Compound & Space group & Case & Functional & Remark & Surface energy per unit area [J m⁻²] \\
\hline
Pt2Pd & I4/mmm & (110) surface, 5.9 Å film & MS-B86bl & doubtful: it includes the strain energy of another functional's geometry & 1.98 \\
(100) AlCu$_2$Zr$_5$ surface & I4/mmm, tetragonal & 8.6 Å film & DFT-PBEsol & - & 1.80 \\
(11$\bar{2}$0) Bi$_6$AgPt surface & R$\bar{3}$, rhombohedral & 7.0 Å film & PET-MAD-S 1.6 (machine-learned potential) & - & 0.31 \\
(110) ZnAuYLa surface & P4mm, tetragonal & 10.2 Å film & DFT-PBEsol & - & 1.01 \\
(001) HgCs$_2$F$_4$ surface & I4/mmm, tetragonal & 21.4 Å film & DFT-PBEsol & - & 0.14 \\
(001) Sc$_2$Se$_3$ surface & Fddd, orthorhombic & 17.1 Å film & hybrid DFT (HSE06) & - & 0.44 \\
(010) Cr$_2$W$_3$V$_3$ surface & Immm, orthorhombic & 8.5 Å film & DFT-PBEsol & - & 3.27 \\
(100) tetragonal SrCsCl$_3$ surface & - & 3.9 Å film & r²SCAN+D3(BJ) & doubtful: it includes the strain energy of another functional's geometry & 0.33 \\
(100) low-temperature triclinic IrTe$_2$ surface & - & 9.1 Å film & DFT (r2SCAN) & - & 0.86 \\
Mg3SSe2 & Cc & (010) surface, 6.2 Å film & r²SCAN+rVV10 & doubtful: it includes the strain energy of another functional's geometry & 0.70 \\
(101) RhMo$_4$V$_5$ surface & P4/mmm, tetragonal & 5.9 Å film & PET-OMAD-S (machine-learned potential) & - & 3.15 \\
(110) Rh$_3$Ir$_7$ surface & C2/m, monoclinic & 11.0 Å film & DFT-PBEsol & - & 3.30 \\